Calculated properties

| Crystal | Space group | System | Method | Nitrogen–tungsten bond distance in the defect center [Å] |
|---|---|---|---|---|
| 2H-MoS2 | P63/mmc | N on S's site next to W on Mo's site, 2H polytype, at the measured lattice, charge 0, Cs symmetry | RPBE | 2.004 |